When tetragonal Ga1 Hf1 Ir2 (I4/mmm, no. 139) is calculated with PET-OMat-S (machine-learned potential), the average volume per atom is 15.9 A^3/atom.